{"compound": "amorphous Ga-Zn oxide (Ga:Zn = 1:5)", "system": "Zn atom (bonded to 4 O at 1.92 to 2.06 Å), defect-free, quenched sample 5", "method": "LAK on r2SCAN geometries", "remark": "such values missed their lab check; a learned potential made the glass; the sign means little, as η is near 1", "zinc-67 quadrupolar coupling C_Q [MHz]": 26.7}
{"compound": "rutile SnO2", "space_group": "P42/mnm", "system": "Ag on Sn's site, charge -1, spin 1, about D2h symmetry, nucleus: O with 2 Sn at 2.02 Å and 1 Ag at 2.14 Å, 2.14 Å from the atom with the most spin, mean of 4 alike", "method": "HSE06", "¹⁷O A-tensor eigenvalue of smallest magnitude [MHz]": -22.7, "¹⁷O principal hyperfine coupling constant (middle by magnitude) [MHz]": -23.1, "¹⁷O A-tensor eigenvalue of largest magnitude [MHz]": -67.9, "A_iso^core(¹⁷O) [MHz]": 12.2}
{"compound": "4H-silicon carbide", "space_group": "No. 186", "system": "Ag replacing Si (AgSi), 4H polytype, charge 0, spin 3/2, on the hexagonal site of Si, about C3v symmetry, nucleus: Si with 4 C at 1.85 to 1.88 Å, 3.12 Å from the atom with the most spin, mean of 3 alike", "method": "r2SCAN on HSE06 geometries", "remark": "the isotropic part lacks core polarization", "isotropic part of the ²⁹Si hyperfine tensor [MHz]": 4.54, "²⁹Si anisotropic hyperfine parameter b (with A∥ = a + 2b) [MHz]": -0.18}
{"compound": "gaseous Te(NH2)(OtBu)", "system": "name: amido(tert-butoxo)tellurium", "method": "ωB97M-V without VV10//ωB97X-D3(BJ)", "permanent electric dipole moment [D]": 1.56}
{"compound": "bare Ir(111)", "system": "band of the bend of CH bonded to two C and Co (the 5th highest in wavenumber of 6 such; 2 modes per cell) at the reacting site after the step CoCp(CO)2 → Co(C5H5)(CO)* + CO*, 1.0 nm² cell", "method": "r2SCAN+rVV10", "remark": "such values missed their lab check in r2SCAN+rVV10; the product may have lower forms", "harmonic vibrational frequency (intensity-weighted average) [cm^-1]": 950, "harmonic frequency of the deuterated isotopologue (D replacing H) [cm^-1]": 760}
{"compound": "monoclinic HfO2", "space_group": "P21/c", "system": "Ba on Hf's site next to Ta on Hf's site, net spin 1 μB at charge +2 and 0 μB at charge +1", "method": "HSE06", "remark": "the host also self-traps holes; such energies were too low in their lab check", "vertical absorption energy for exciting a valence band electron to the defect at charge +2 [eV]": 2.06}
{"compound": "non-crystalline HfO2 confined between the (001) faces of two TiN electrodes", "system": "Ti atom (bonded to 5 N at 2.03 to 2.12 Å; 2.2 Å from the defect's centre; 2.1 Å into the electrode from the electrode's other outer plane) at an N vacancy (4.2 Å into the electrode from the electrode's outer plane) in a stack", "method": "LAK ΔSCF on r2SCAN geometries", "remark": "atoms' shifts narrowly missed their lab check; one small model of the interface; the stack has a lower, rebuilt form", "Ti 2p3/2 CEBE (zero at EF, scale calibrated to one measured line) [eV]": 454.69, "Ti 2p core-electron binding energy (CEBE) minus its mean inside the electrode without the defect [eV]": -0.37}
{"compound": "attack of aqueous F⁻, accompanied by NH4⁺, on SiGe (modeled by the Si(OH)3-GeH3 cluster) with rupture of the Si–Ge bond", "system": "3 further explicit waters, etchant at 1 mol/L, its parts already together, associative path", "method": "LC-ωPBE-D3(BJ)/SMD//B3LYP-D4", "remark": "this method missed its lab check; ωB97M-V's barriers for Ge and SiGe are far above those from measured etch rates", "Gibbs free energy barrier at 25 °C (largest rise from the reactants or any preceding minimum) [kJ mol⁻¹]": 54.9, "common logarithm of the transition-state theory (TST) rate per bond per second with 1 molar pre-associated etchant at 25 °C": 3.2}
{"compound": "calcium-doped HfO2 in the polar Pca2_1 phase, Ca on 6.25% of cation sites with compensating V_O on 3.12% of O sites", "system": "(001) film at -2% biaxial strain, one quasi-random Hf30Ca2O62 cell, uniform polarization reversal through the tetragonal structure", "method": "r2SCAN", "remark": "not checked against measurements", "barrier height for polarization switching [meV per formula unit]": 62.5, "relative energy of the reversed state (initial state = 0, dopants not redistributed) [meV per formula unit]": 50.2, "Ps = ΔP/2 along the c axis [μC/cm²]": 46.8}
{"compound": "A-lanthanum oxide", "system": "Fe replacing La (FeLa), net spin 7 μB at charge +2 and 6 μB at charge +1", "method": "HISS", "remark": "such barriers missed their lab check, and real ones can be far lower", "Marcus-theory energy barrier to electron capture, initial charge +2 [eV]": 2.46}
{"compound": "wurtzite gallium nitride", "space_group": "No. 186", "system": "Mn replacing Ga complexed with S replacing N (MnGa–SN), net spin 3 μB at charge +2 and 4 μB at charge +1", "method": "HISS", "remark": "the pair isn't bound at some charges; such barriers missed their lab check, and real ones can be far lower", "classical activation energy for hole capture at charge +1, from the CC diagram [eV]": 0.03, "Marcus hole-capture barrier, q = +1 [eV]": 0.03}
{"compound": "clean InP(110) surface after uptake of 8.2 Br atoms/nm²", "system": "1.47 nm² cell", "method": "RPBE//r2SCAN+rVV10", "remark": "a rebuilt layer, which a real surface needn't reach; r2SCAN+rVV10 missed its lab check on level shifts", "E_vac(modified) − E_vac(unmodified), each relative to the potential deep in the slab [eV]": 1.58}